r2SCAN+rVV10 predicts that the reaction Si-O + NH3 → Si-NH2 + H-O of one molecule with one Si-O bond in amorphous phase of TiSi₂O₆ (one bond selected for low product energy, r = 1.61 Å, CN(attacked Si) = 4 O, CN(leaving O) = 1 Si + 1 Ti, angle at the leaving atom 159°) (remark: a learned potential made the glass; the highest of 3 saddles) has a calculated Eg(Γ) at the transition state of 3.81 eV.
PBE0-D3(BJ) on r2SCAN+rVV10 geometries predicts that the reaction Si-O + CH3OH → Si-OCH3 + H-O of one molecule with one Si-O bond in amorphous phase of La₂Si₂O₇ (at one 1.63 Å bond picked for a low transition state and for a low product, with the attacked Si bonded to 4 O, and the leaving O to 1 Si and 2 La at angles of 100° and 130° to the bond) (remark: a learned potential made the glass) has a calculated Eg(Γ) before the molecule arrives of 6.59 eV, a calculated reactant-state energy gap of the cell at the Gamma point (molecule alongside) of 6.76 eV and a calculated cell bandgap at the Γ point after the reaction of 6.89 eV.